Calculated properties

With DFT (PBEsol), we obtain for the (11-20) surface of CV2 (P-3m1) (5.7 Å film) a specific surface energy of 3.7 J/m2. Calculations on the (11-20) surface of PbCdSeTe (R3m) (8.7 Å film) with revPBE (remark: doubtful: it includes the strain energy of another functional's geometry) yield a specific surface energy of 0.0 J/m2. Calculations on orthorhombic perovskite lanthanum scandate(001) surface (d_slab = 8.5 Å) with SevenNet-l3i5 (machine-learned potential) yield a specific surface energy of 1.0 J/m2. Calculations on the (001) surface of rock-salt HfN (Fm-3m) (6.8 Å film) with PW91 (remark: doubtful: it includes the strain energy of another functional's geometry) yield a specific surface energy of 1.4 J/m2. With optB88-vdW, we obtain for the (11-20) surface of Hf2Ti2CN3 (R-3m) (7.8 Å film) (remark: doubtful: it includes the strain energy of another functional's geometry) a specific surface energy of 3.2 J/m2. Calculations on Zn₃BeS₃Se(11-20) surface (P3m1, no. 156) (d_slab = 7.5 Å) with PBE+D3(BJ) (remark: doubtful: it includes the strain energy of another functional's geometry) yield a specific surface energy of 0.5 J/m2. Calculations on Al₄GaAs₅(100) surface (Imm2, no. 44) (d_slab = 4.1 Å) with MACE-MPA-0 (machine-learned potential) yield a specific surface energy of 0.6 J/m2. Calculations on Cu₄Co(100) surface (C2/m, no. 12) (d_slab = 7.3 Å) with EAM (force field) yield a specific surface energy of 1.8 J/m2.